DFT results

Crystal & Symmetry & Case & observed & Theory & Remark & Result \\
\hline
Ba$_{2}$Ti$_{3}$Se$_{8}$(110) surface & C2/m & 6.6 Å thick film & - & HSE06 & - & calculated energy gap 1.4 eV \\
orthorhombic perovskite scandium aluminate & - & Mn$_\text{Sc}$, 1 out of 8 & - & r2SCAN & - & net μ$_{spin}$ per cell 4 μB; maximum spin magnetic moment on a single atom 3.497 μB \\
InGaTe(11$\bar{2}$0) surface & P3m1 & 10.4 Å thick film & - & LDA & - & density of states within about 0.2 eV of the Fermi energy 0.294 states/eV per atom \\
YGa3Al2 & P-3m1 & (11-20) surface, 9.0 Å film & - & r2SCAN+SOC & doubtful: it includes the strain energy of another functional's geometry & specific surface energy 1.0 J m-2 \\
FeNi$_{2}$(001) surface & I4$_{1}$/amd & 10.5 Å thick film & - & PBEsol & - & WF 4.9 eV \\
Nb$_{7}$Au & P4/mmm & Ta$_\text{Nb}$ (site 3 of 3), 1 out of 28 & - & WC & - & density of states within about 0.4 eV of the Fermi energy 0.902 states/eV per atom \\
YbLu$_{3}$O$_{4}$Cl$_{4}$ & Pm & - & - & MACE-MPA-0 (machine-learned potential) & doubtful: it includes the strain energy of another functional's geometry & enthalpy of mixing ΔH$_{mix}$ from the R$\bar{3}$m end members YbOCl and LuOCl -38.61 meV/atom \\
Zr$_{2}$TiNi$_{4}$Ge$_{4}$ & Immm & - & - & r2SCAN & - & density of states within about 0.4 eV of the Fermi energy 0.444 states/eV per atom; enthalpy of mixing ΔH$_{mix}$ from the Immm end members Zr$_{3}$Ni$_{4}$Ge$_{4}$ and Ti$_{3}$Ni$_{4}$Ge$_{4}$ 15.57 meV/atom \\
Ca$_{2}$VO$_{4}$ & Pbam & - & - & PBEsol & - & Hill shear modulus 76.77 GPa; Young's modulus (Voigt–Reuss–Hill average) 195.1 GPa; maximum spin magnetic moment on a single atom 0.817 μB; isotropic Poisson ratio (VRH) 0.270; longitudinal sound velocity v$_{l}$ (polycrystalline) 7.843 km s⁻¹; transverse wave speed c$_{T}$ in a polycrystalline solid 4.400 km s⁻¹ \\
cubic zirconium vanadate & Pa$\bar{3}$ & - & optical gap = 2.05 eV (ceramic, 298 K, UV-vis absorption) & SCAN0 & - & calculated largest E$_{g}$ near the Fermi energy 5.048 eV; calculated HOMO-LUMO gap 5.048 eV \\
HfCrSi & Pnma & - & - & HSE06 & - & density of states within about 0.4 eV of the Fermi energy 0.319 states/eV per atom \\
Sr$_{3}$Pd$_{3}$Si & P$\bar{1}$ & neutral V$_\text{Sr}$ (next to 6 Pd and 2 Si), relative to the pure elements, supercell of 28 atoms & - & HSE06 & doubtful: it includes the strain energy of another functional's geometry & energy of formation 2.1 eV \\
Zr$_{2}$PdAl$_{2}$ & P4/mbm & - & - & r2SCAN & - & density of states within about 0.2 eV of the Fermi energy 0.394 states/eV per atom \\
RbMg4Sb3 & R-3m & neutral Mg vacancy (3-fold site), 32-atom cell, from the pure elements & - & HSE06 & doubtful: it includes the strain energy of another functional's geometry & energy of formation 2.9 eV \\
ZrTiPd & P4/mmm & - & - & HSE06 & - & density of states within about 0.2 eV of the Fermi energy 0.563 states/eV per atom \\
In$_{5}$AlSb$_{6}$ & P$\bar{4}$m2 & neutral V$_\text{In}$ (site 1 of 3), calculated in a cell of 24 atoms & - & MS0 & - & calculated HOMO-LUMO gap 0.000 eV \\